Calculated properties

the reaction MoO2Cl* → MoOCl* + O* on Mo(321) | rev-vdW-DF2 (remark: this method missed its lab check) | energy barrier for the surface reaction from the adsorbed initial state 0.44 eV
V_OH defect (one H inside an O vacancy) in a-In-Ga-Zn-O with In:Ga:Zn = 1:4:1, Zn–H–In bridge in charge state -1, Zn–H 1.79 Å, H–In 1.90 Å, min. H···O separation 2.48 Å | DFT-r2SCAN (remark: a learned potential made the glass; this method's wavenumbers just missed their lab check) | highest-frequency H vibrational mode (harmonic) 1266 cm⁻¹ | QTAIM charge of H -0.47 e
bilayer of α-In2Se3-type Ga2S3 (fourfold side down) on α-In2Se3-type Ga2S3 (fourfold side up) sliding from AcBbA BaAcB to AcBbA CbBaC stacking, stacking listed bottom to top, anions in uppercase | rev-vdW-DF2 (remark: not checked against measurements; sensitive to the choice of valence shells) | interlayer binding energy (in AcBbA CbBaC stacking) 16.02 meV/Å² | peak interlayer shear stress (out of AcBbA CbBaC stacking) 327 MPa
IGZO (space group P2/m, no. 10), Hf-on-In substitution complexed with a missing In atom, Ga and Zn ordered in rows, charge -1, spin 1/2, on the In site with 6 O at a mean 2.19 Å and the In site with 6 O at a mean 2.19 Å, about C1 symmetry, nucleus: In with 6 O at 2.14 to 2.22 Å, 5.07 Å from the atom with the most spin | DD-PBE0 on HSE06 geometries (remark: the isotropic part lacks core polarization) | ¹¹⁵In isotropic hyperfine constant -5.12 MHz | ¹¹⁵In anisotropic HF coupling A_aniso (A∥ = A_iso + 2A_aniso) 0.25 MHz
reaction HF + SiF3(OSiH3) → SiF4 + SiH3(OH) in aqueous solution, solutes in molecular (undissociated) form, 1 M in pure water, implicit solvation only | r2SCAN-D4/SMD//B3LYP-D4 (remark: checked against only a few measurements; the continuum hydrates HF too weakly) | ΔG_rxn at 25 °C -14.7 kJ/mol
anatase TiO2 with 1 Ta for Ti and 1 N for O in 8 formula units, lowest arrangement found, stress-free, space group Cm, the ideal anatase cell's axes a ≤ b, single domain at 0 K and fixed strain | DFT (LDA) (remark: the same calculation in r2SCAN+rVV10 missed its lab check) | differential permittivity along b averaged over fields from −1 to +1 MV/cm 59.1 | b-axis induced polarization at E = 1 MV/cm (stiffer bias polarity) 5.14 μC/cm² | stored energy density at 1 MV/cm along the b axis for the stiffer field polarity 2.55 J/cm³ | induced dipole moment per unit volume at 1 MV/cm along the dielectrically softer sense of b 5.15 μC/cm² | energy-storage density W at E = 1 MV/cm (E ∥ b, softer polarity) 2.56 J/cm³
initially bare bixbyite Y2O3(111), after adsorbing 1.5 HCl per nm², 1.94 nm² cell | rev-vdW-DF2//r2SCAN+rVV10 | shift of the vacuum level from the unmodified surface, relative to the potential deep in the slab 0.16 eV
2-atom W nucleus on a Rh(111) substrate, lowest-lying isomer found, unreacted with the support | DFT-PBEsol (remark: the same calculation in r2SCAN+rVV10 missed its lab check) | cluster binding energy per atom vs. separated adatoms on the surface (positive = bound) -0.11 eV | single-atom removal energy, referenced to an isolated adatom on the surface -0.23 eV | E_form per atom (vs. bulk metal) 1.99 eV | cohesive energy per atom of the adsorbed cluster, including its bonding to the surface, vs. free atoms (positive = bound) 7.15 eV
self-trapped holes (a peroxide at charge +2) in amorphous In-Ga-Zn oxide (In:Ga:Zn = 2:1:1), on atoms within a few Å of an O site at the top of the valence band, originally bonded to Ga at 1.94 Å, Zn at 1.95 Å, In at 2.06 Å | DD-PBE0 (remark: a learned potential made the glass; not checked against measurements, and a related check on crystals missed; one site in one model) | trap depth E_c − E_t (2+/0) 1.75 eV | trap level E_t − E_v (2+/0) 1.56 eV
(0001) face of beta-Si3N4 carrying 6.0 NH2 sites and 6.0 NH sites per nm², band of the bend of NH bonded to two Si (the higher in wavenumber of 2 such; 2 modes per cell) at the reacting site after the step N-H* + SiMe2(NMe2)2 → N-SiMe(NMe2)2* + CH4, simulation cell of 1.5 nm² | DFT-PBEsol (remark: such values missed their lab check in r2SCAN+rVV10; the product may have lower forms) | harmonic vibrational frequency (intensity-weighted average) 1171 cm⁻¹
amorphous ternary oxide containing gallium and zinc in a mole ratio of 1 to 1, Ga atom (neighbours O at 1.83, 1.84, 1.85 and 1.89 Å; nearest metal Zn at 3.00 Å; 3.2 Å from the defect) at interstitial H (charge 0; as H on metal; nearest metals Zn at 1.7 Å, Zn at 1.8 Å, Ga at 3.2 Å, Ga at 3.3 Å and Ga at 3.3 Å) | HSE06 on r2SCAN geometries (remark: a learned potential made the glass; the structure isn't a minimum in HSE06; this form is never the stable one in HSE06) | s contribution to the local spin moment in the PAW sphere -0.001 electrons | p-projected spin density integrated over the atomic PAW sphere -0.001 electrons | d-orbital spin population in the atom's PAW sphere 0.001 electrons
aqueous cleavage of the Si-O bond of Si(CH2NH2)(OH)2-OSiH3 (a cluster model of a low-k film or a silane's monolayer) by water, +3 explicit H2O, pure H2O, associative | r2SCAN-D4/SMD//B3LYP-D4 (remark: this method missed its lab check) | ΔG_RC relative to isolated reactants (T = 25 °C) -28.7 kJ/mol | Gibbs energy of activation for TS1 measured from the separated reactants (Si-O formation and H transfer, 25 °C) 23.8 kJ/mol | ΔG of the adduct intermediate with respect to the separate reactants at 25 °C -9.8 kJ/mol | Gibbs energy of the Si–O cleavage transition state (TS2) at 25 °C measured from the reactants at infinite separation 14.4 kJ/mol | Gibbs free energy change from the separated reactants to the product complex at 25 °C -30.0 kJ/mol